Simulation summary

We ran WC on a neutral Hg-on-Tl antisite (Hg_Tl) in Tl2Hg3Se4 [C2/c, monoclinic] (36-atom supercell, elemental reference states) (remark: doubtful: it includes the strain energy of another functional's geometry) and found that its formation energy is 1.19 eV. We ran LAK on InBN2 [I-42d, tetragonal] and found that its calculated smallest direct gap is 2.542 eV. We ran HSE06+D3(BJ) on I at the Cl position (I_Cl) (site 2 of 2) in InClBr2 [P1, triclinic] (sublattice concentration 1/8) and found that its calculated widest gap near the Fermi level is 3.496 eV and its calculated gap between filled and empty levels is 3.496 eV. We ran PET-MAD-S 1.6 (machine-learned potential) on Sn at the Zn position (Sn_Zn) (8-fold site) in BaMg6Zn4 [P-6m2, hexagonal] (sublattice concentration 1/12) and found that its substitution energy is -0.56 eV. When Ta3Pd [Pm-3n] is calculated with GGA-PBEsol (remark: doubtful: the average over energy may be far from the value at the Fermi level itself, and can even change the other way), the density of states within about 0.4 eV of the Fermi level is 0.990 states/eV per atom. We ran r²SCAN on As at the Si position (As_Si) (site 3 of 5) in VCoNi3Si7 [Amm2, orthorhombic] (sublattice concentration 1/14) and found that its substitution energy is 1.00 eV. When a neutral vacancy on the Rh sublattice (v_Rh) in V6RhPd [Pm-3, cubic] (32-atom supercell, elemental reference states) is calculated with r²SCAN+SOC (remark: doubtful: it includes the strain energy of another functional's geometry), the formation energy is 4.73 eV. When the (100) face of perovskite SrIrO3 [Pnma, orthorhombic] (d_slab = 5.6 Å) is calculated with r²SCAN, the surface energy is 1.20 J/m². When a neutral vacancy on the As sublattice (V_As) (site 1 of 2) in Ga6SbAs5 [P31m, trigonal] (36-site supercell) is calculated with DFT-LDA, the calculated gap between filled and empty levels is 0.000 eV. When the (110) surface of Rh5Pt [P4/mmm] (5.7 Å film) is calculated with r²SCAN, the density of states within about 0.2 eV of the Fermi level is 1.511 states/eV per atom. We ran MACE-MPA-0 (machine-learned potential) on hafnium disulfide [Fd-3m, cubic] and found that its longitudinal speed of sound in a polycrystal is 3.870 km/s, its transverse speed of sound in a polycrystal is 2.259 km/s and its elastic Debye temperature is 261.0 K. When the (11-20) surface of HfNiP [P63/mmc] (3.7 Å film) is calculated with PBEsol+DMFT, the largest lasting moment of a d shell in the paramagnet is 0.047 μB, the largest instantaneous moment of a d shell is 0.991 μB and the mass enhancement of the quasiparticles is 1.107. We ran GGA-PBEsol on the (100) face of In2Ga2AlN5 [C2, monoclinic] (d_slab = 14.8 Å) and found that its surface energy is 2.84 J/m². When Ni at the Rh position (Ni_Rh) in HfZrMoRh [F-43m, cubic] (sublattice concentration 1/8) is calculated with MACE-MPA-0 (machine-learned potential), the substitution energy is 1.10 eV. We ran HISS on NbPdGa [I4mm] and found that its calculated band gap is 0.00 eV. We ran r²SCAN+D3(BJ)-ATM on a neutral O interstitial in CaAuBi2 [P4/nmm] (32-atom cell, from the pure elements) and found that its formation energy is -2.03 eV.